DFT results

| compound | space group | functional | result |
|---|---|---|---|
| Si2As6O7 | R-3 | an independent-particle absorption spectrum (r2SCAN, shifted to HSE06's gap) | birefringence value (Δn) at λ = 589 nm 0.376; real refractive index (589 nm) 2.10; theoretical absorption onset relative to the band gap 0.18 eV |
| Ca(SCN)2 (calcium thiocyanate) | P-42_1m | DFT (r2SCAN) | net magnetic moment μ 0.00 Bohr magnetons per atom |
| Ca2MgCd | Fm-3m | DFT (PBEsol) | electron-phonon resistivity at 300 K along the direction of highest conductivity 12.92 micro-ohm cm; resistivity anisotropy ρ_max/ρ_min 1.00; phonon contribution to the electrical resistivity at 77 K (Ziman formula) 2.54 micro-ohm cm; phonon-limited temperature coefficient of resistivity α (300 K) 0.35 % per K; Drude transport lifetime τtr at T = 300 K 13.1 fs; plasma frequency (PBEsol) 5.37 eV |
| OsTeS | Pmn21 | DFT (r2SCAN) | E_f -0.20 eV/atom |
| Na2SnGeBr6 | R3 | r2SCAN+rVV10 | crystallographic density Dx 3.73 g/cc; signed distance to the hull of all other phases (positive above) 30 meV per atom; cohesive energy (E_coh) 2.98 eV/atom |
| La3NiN | Pnma | DFT (r2SCAN) | current spin polarization P (majority minus minority) 0.0 %; smallest principal plasma frequency 1.74 eV; highest Drude plasma frequency along any direction 2.30 eV; ρλ figure of merit 27.7 10⁻¹⁶ Ω m²; ρλ figure of merit along the optimum axis 23.3 10⁻¹⁶ Ω m²; ρλ along the worst axis 38.4 10⁻¹⁶ Ω m² |
| MoSI | F-43m | hybrid DFT (HSE06) | theoretical band gap 1.71 eV |
| (CF4)(ClF) | Pm | rev-vdW-DF2 | cell volume per atom 17.8 Å3/atom |